Computed values

r2SCAN gives a neutral Ti vacancy in Ti2Cr2GaS8 (Imm2) (26-atom cell) (remark: doubtful: the average over energy may be far from the value at the Fermi level itself, and can even change the other way) a density of states within about 0.4 eV of the Fermi level of 0.126 states/eV per atom and a spin polarisation near the Fermi level of 62.21 %. HSE06 predicts that a substitutional lead impurity at the tin site (Pb_Sn) in Ni-Au-Sn compound Ni2AuSn (#139) (1 in 8) (remark: doubtful) has a density of states within about 0.4 eV of the Fermi level of 0.333 states/eV per atom. r2SCAN gives a substitutional molybdenum impurity at the hafnium site (Mo_Hf) in scandium hafnium phosphide (ScHfP2) (#141) (1 in 8) a density of states within about 0.4 eV of the Fermi level of 0.313 states/eV per atom. r2SCAN predicts that a substitutional nickel impurity at the cobalt site (Ni_Co) (site 5 of 7) in Co-Cu compound CoCu (#156) (14.3% Ni) has a density of states within about 0.4 eV of the Fermi level of 0.563 states/eV per atom, a spin polarisation near the Fermi level of -48.65 %, a net spin moment of the cell of 11.3 μB and a largest spin moment on one atom of 1.918 μB.